Computed values

Within r²SCAN, IrLa6O12 [R-3] (ε_biax = +2% in the (0001) plane) is found to have a strain along the (0001) plane normal of -1.618 %.
Within LDA, NiIn2AlO6 [R3] is found to have a density of states N(E) averaged over approximately E_F ± 0.2 eV of 0.396 states/eV per atom, a DOS spin polarization near E_F of 99.76 % and a highest spin magnetic moment among all atomic sites of 0.715 μ_B.
SnMg2Rb4Si [Amm2] was studied in PBEsol+D3(BJ) (remark: doubtful: the gap is so narrow that the bands may be inverted), where its electron effective mass m* equals 0.11 m0.
Al2Co3Pt3 [Pmmm] was studied in PET-OMat-S (machine-learned potential), where its formation energy from the elements equals -0.47 eV per atom.